[DFT-HSE06] (V_O + F) complex near the SiO2/4H-SiC interface, polar faces, a-SiO2, 0.7 Å from interface 2 with the C-terminated (000-1) face of 4H-SiC (remark: one site in one model; its depth differs with its charge; this method missed its lab check): transition level above valence band of 4H-SiC (0/-1) = 1.80 eV